wurtzite gallium mononitride (space group P63mc, No. 186), Fe–Ca complex (Fe_Ga–Ca_Ga), charge 0, spin 2, about Cs symmetry, nucleus: Ga with 4 N at 1.94 to 1.97 Å, 3.16 Å from the atom with the most spin, mean of 2 alike by r2SCAN on HSE06 geometries → C_Q(⁶⁹Ga) 7.74 MHz, Voronoi spin population of the atom 0.009 electrons